{"compound": "amorphous HfO2 on amorphous In3GaZn2O8", "system": "Zn atom (bonded to 3 O at 1.85 to 1.93 Å; 2.9 Å from the defect's centre; 1.5 Å into the amorphous In3GaZn2O8 from the interface) at an O vacancy with added H (charge +3; 0.3 Å into the amorphous HfO2 from the interface) in a stack", "method": "r²SCAN ΔSCF on HSE06 geometries", "remark": "atoms' shifts narrowly missed their lab check; one small model of the interface; includes a wider rearrangement of the stack; atoms move off their sites; the passivant doesn't stay bonded at the defect", "Zn 2p core-level shift (CLS) referenced to the same atom in the defect-free cell [eV]": 1.60}
{"compound": "dimer-reconstructed Ge(100)-(2×1) surface with each dimer atom capped by one Cl", "system": "etch step (*Ge)2GeCl2 → the surface without it + GeCl2(g) (GeCl2 leaving; once the site has reacted with 1 HCl), A = 1.28 nm² per surface cell", "method": "r²SCAN+rVV10", "remark": "not checked against measurements; includes the strain of a crowded layer", "energy of reaction to the adsorbed products, desorption energy not included [eV]": 1.19}
{"compound": "amorphous Al2O3 with 7.2 OH per nm²", "system": "reaction C5H9O2* + H2 → tBuCOOH + H* at a full inhibitor layer of pivalic acid (bound by tBuCOOH + OH* → C5H9O2* + H2O; 3.6 per nm²), 1.11 nm² cell, gas at 10 Pa", "method": "transition-state theory on HSE06-D3(BJ)//r²SCAN+rVV10", "remark": "r2SCAN+rVV10 missed its lab check on layers' densities and losses; one patch of a glass that a learned potential made; the slab has a lower form", "E_a for desorption of the gaseous product (Arrhenius, 250 °C) [eV]": 1.13, "lg(k_des/s⁻¹) for gaseous product desorption, T = 250 °C": 8.4}
{"compound": "α-quartz SiO₂", "system": "carbon atom occupying an oxygen lattice site adjacent to copper at an interstitial site, charge +1, spin 1, about C1 symmetry, nucleus: Si with 3 O at 1.61 to 1.62 Å and 1 C at 1.79 Å, 1.79 Å from the atom with the most spin", "method": "PBEsol on HSE06 geometries", "remark": "the ground state is unsure; the isotropic part lacks core polarization", "isotropic hyperfine constant a(²⁹Si) [MHz]": 15.4, "²⁹Si dipolar hyperfine coupling T (A∥ = a_iso + 2T) [MHz]": -1.27}
{"compound": "beta-Si₃N₄", "space_group": "P6₃/m", "system": "sodium atom occupying a silicon lattice site, defect charge of -3", "method": "DFT (r2SCAN)", "Na displacement from the ideal lattice site [Å]": 0.15}
{"compound": "a-InGaZnO₄ at a low density of 4.75 g/cm³", "system": "O atom (neighbours Ga at 1.82 Å (which has 4 O), In at 2.05 Å (4 O), Zn at 2.17 Å (4 O); 3.08 Å from the defect) at an O vacancy holding one H (charge +1; as H on metal; the missing O was bonded to 2 In and 1 Ga; nearest metals Ga at 1.7 Å, In at 2.1 Å, Zn at 3.3 Å, In at 3.4 Å and In at 3.6 Å)", "method": "HSE06 on r²SCAN geometries", "remark": "such values missed their lab check; a learned potential made the glass; includes a lasting rearrangement of the glass", "¹⁷O C_Q [MHz]": 4.64, "η (EFG)": 0.59}
{"compound": "CH₃NC(CH₂)NCH₂* dissociation to CH₃NC(CH₂)N* + CH₂* on NiSi₂(111)-Si", "method": "RPBE//rev-vdW-DF2", "remark": "not checked against measurements", "reaction energy for separately adsorbed reactants and products [eV]": 0.20}
{"compound": "gas-phase ion-pair formation e⁻ + TiCl3(OEt) → TiCl3⁻ + OEt⁺ (rearranged) + e⁻", "method": "ωB97M-V//ωB97X-D3(BJ)", "remark": "not checked against measurements; far from the other functionals", "thermodynamic threshold (T = 0 K) [eV]": 7.93}